Task: estimate the GGA-PBE result for WVN2 (P-3m1).
Answer: density of states within about 0.2 eV of the Fermi energy 0.509 states/eV per atom and avg. Fermi velocity vF 4.808 10⁵ m/s

Q: What does PBEsol+SOC give for ordered ReSi₀.₅Ge₀.₅ (P2₁, No. 4)?
A: The density of states within about 0.2 eV of the Fermi energy is 0.716 states/eV per atom.

Q: What does GGA-PBE give for a film, in (0001) orientation, of Co (cobalt metal) (around 8 angstroms thick, outermost cobalt swapped out for iron)?
A: The density of states within about 0.2 eV of the Fermi energy is 1.212 states/eV per atom, the spin polarisation near the Fermi level is -49.57 % and the highest spin moment of any atom is 2.427 μ_B.

Q: What does DFT-LDA give for a two-dimensional structure of ScVTe₁₀ (Amm2, No. 38) (thickness of 2 layers) (remark: doubtful)?
A: The density of states within about 0.2 eV of the Fermi energy is 0.404 states/eV per atom and the spin polarisation near the Fermi level is 43.15 %.

Task: estimate the GGA-PBE result for the (001) surface of B27 iron monoboride (t_film = 7.9 Å).
Answer: density of states within about 0.2 eV of the Fermi energy 0.595 states/eV per atom, spin polarisation near the Fermi level -31.38 % and highest spin moment of any atom 2.221 μ_B

Task: estimate the PW91 result for ordered Sn₀.₅Ge₀.₅ (F4̄3m, No. 216) (remark: doubtful).
Answer: density of states within about 0.2 eV of the Fermi energy 0.060 states/eV per atom

Task: estimate the r²SCAN result for the (112̄0) surface of LiMoC₂ (R3̄m, No. 166) (t_film = 6.1 Å).
Answer: density of states within about 0.2 eV of the Fermi energy 0.190 states/eV per atom

Task: estimate the r²SCAN+rVV10 result for the (001) surface of HfZr2CN2 (Immm) (19.6 Å film).
Answer: density of states within about 0.2 eV of the Fermi energy 0.300 states/eV per atom